Computed values

MACE-MPA-0 (machine-learned potential) gives a neutral Li_i center in monoclinic Ge1 O8 Si3 (space group C2, monoclinic) (supercell size: 24 atoms, reference: pure elements) a defect formation enthalpy ΔH_f of -1.02 eV.